Calculated properties

Formula; System; Functional; Remark; Result
a 3-atom Ru cluster on bare monoclinic ZrO2(-111); lowest form found, unreacted with the surface; rev-vdW-DF2; "the same calculation in r2SCAN+rVV10 missed its lab check; rests on an intact structure that is metastable against reacting with the surface; the flat form isn't level"; "average adatom–adatom binding energy per atom of the cluster, isolated-adatom reference (positive = attractive) 1.04 eV; dissociation energy for loss of one atom as an isolated adatom 1.79 eV"
a 3-atom Ru cluster on Ru(0001), with a full layer of H in fcc hollows; lowest form found, including any reaction with the surface; r2SCAN+rVV10; "this method missed its lab check; it reacts with the surface, and a lower structure may well be missing"; "average adatom–adatom binding energy per atom of the cluster, isolated-adatom reference (positive = attractive) 1.20 eV; formation energy per metal atom (reference: bulk metal) 1.58 eV; cohesive energy per atom of the adsorbed cluster, including its bonding to the surface, vs. free atoms (positive = bound) 5.09 eV"